Computed values

- β-Si3N4(0001) with 6.0 NH2 and 6.0 NH groups per nm², F-substituted at 4.0 NH2 sites per nm², one impact of a neutral 25 eV Ar atom, incident along the normal, aimed at a point 0.1 Å from the highest Si atom, on a line that passes 0.54 Å from H 0.8 Å above the top and 0.95 Å from N at the top, slab at 0 K: r²SCAN molecular dynamics (remark: not checked against measurements; a longer run might end differently; one trajectory, not a mean) number of slab bonds that remain broken 0.00
- bare In0.5Ga0.5As(110), etch step *Ga + *AsH2 + HF(g) → *Ga-F + AsH3(g) (HF turning AsH2 into AsH3, with its F going to Ga; once the site has reacted with 2 HF), 1.46 nm² cell: HSE06-D3(BJ)//r²SCAN+rVV10 (remark: not checked against measurements; a higher saddle may lie on the way; the alloy is an ordered stand-in; the saddle covers only a later part of the step) Ea (from the adsorbed state) 0.61 eV, saddle-point energy relative to the separated-reactant asymptote 0.09 eV
- reaction Rh(C2H4)2(acac)* → Rh(C2H4)2* + acac* on Rh(211) precovered with 7.9 O per nm², 1.78 nm² cell, acac: acetylacetonate: r²SCAN+rVV10//rev-vdW-DF2 (remark: the same calculation in rev-vdW-DF2 missed its lab check on clean surfaces' barriers; the barrier may be too high, as the path starts above the reactants' lowest state; the saddle has no imaginary mode on a rigid slab; the layer rearranges into a higher form than its reference, and a lower one may exist; any barrier to entering the layer is left out; DFT didn't follow the whole path; the slab's lower magnetic state isn't used) saddle-point energy with respect to the gaseous reactant -0.67 eV
- Ge4Se3S [No. 2], nitrogen on the sulfur site (N_S), an ordered alloy: r²SCAN+rVV10 net atomic charge of N from Bader analysis, defect charge state -1 -1.55 e
- oxidation by aqueous H2O2 of the Si–Si bond in silicon modeled as a Si(SiH3)(OH)2–SiH3 cluster, 1 further explicit water, etchant at 1 mol/L, an alternative to the lowest path found, one-step oxidation: PBE0-D3(BJ)/SMD//B3LYP-D4 (remark: this method missed its lab check) largest free energy barrier at 25 °C measured from the reactants or any preceding minimum 101.9 kJ mol⁻¹
- amorphous Ga2O3, Ga atom (bonded to 4 O; 2.66 Å from the defect) at an O vacancy holding two H (charge 0; as two H on metals; the missing O was bonded to 3 Ga; nearest metals Ga at 1.9 Å, Ga at 2.2 Å, Ga at 2.6 Å, Ga at 2.7 Å and Ga at 2.9 Å): HSE06 on r²SCAN geometries (remark: such values missed their lab check; a learned potential made the glass) ⁷¹Ga C_Q -10.7 MHz
- gaseous Cr(PF3)2, name: bis(trifluorophosphine)chromium: binary-encounter-Bethe (BEB) theory on G0W0 levels//ωB97X-D3(BJ) (remark: not checked against measurements) total ionisation cross section σ_ion for 8 eV electrons 0.244 Å², total ionisation cross section σ_ion for 10 eV electrons 0.811 Å², total ionisation cross section σ_ion for 12 eV electrons 1.42 Å², total ionisation cross section σ_ion for 15 eV electrons 2.41 Å², total ionisation cross section σ_ion for 20 eV electrons 4.90 Å², total ionisation cross section σ_ion for 30 eV electrons 9.78 Å²
- amorphous In-Zn-O with In:Zn = 2:1, O atom (bonded to 3 In and 1 Zn at 1.96 to 2.37 Å), defect-free, quenched sample 6: LAK on r²SCAN geometries (remark: such values missed their lab check; a learned potential made the glass) ¹⁷O NMR quadrupolar coupling parameter C_Q 3.82 MHz
- m-HfO2, vacancy–scandium complex (V_O–Sc_Hf), charge +1, on the O site with 3 Hf at 2.04 to 2.14 Å: r2SCAN (remark: such values missed their lab check, which had only other elements; the frozen core may make Hf's shifts 10 to 20% too large) initial-state Hf 4f BE shift vs. pristine bulk (one atom, 2.8 Å from defect center) 0.26 eV, initial-state Hf 4f BE shift vs. pristine bulk (one atom, 3.3 Å from defect center) 0.38 eV, initial-state Hf 4f BE shift vs. pristine bulk (one atom, 3.8 Å from defect center) 0.29 eV, initial-state Hf 4f BE shift vs. pristine bulk (one atom, 4.3 Å from defect center) 0.03 eV, initial-state Hf 4f BE shift vs. pristine bulk (one atom, 5.3 Å from defect center) 0.45 eV
- gas-phase ligand exchange YCp3 + Al(CH3)3 → Y(CH3)Cp2 + Al(CH3)2Cp: ωB97X-D3(BJ) internuclear separation of the reacting Y–C bond in the first reactant 2.64 Å, Mayer bond order (MBO) of the reactive Y–C bond in the first reactant 1.49, Hirshfeld stockholder charge of the first reactant's yttrium atom 0.56 e, length of the reacting Al–C bond in the second reactant 1.96 Å, Mayer bond index for the Al-C bond that reacts in the second reactant 1.05, Hirshfeld charge of the aluminum atom in the second reactant 0.59 e
- Y/Al co-doped BaTiO3 perovskite (1 Y replacing Ba and 1 Al replacing Ti per 8 f.u.), one quasi-random cell, stress-free, space group Cm: PBEsol (remark: not checked against measurements) calculated band gap 2.1 eV
- MgZnO2 [No. 26], aluminum in an interstitial position (Al_i), an ordered alloy: r²SCAN with HSE06 band edges (remark: a lower state may be missing; a further charge may be stable) maximum stable charge state 3 e, lowest stable charge state q 1 e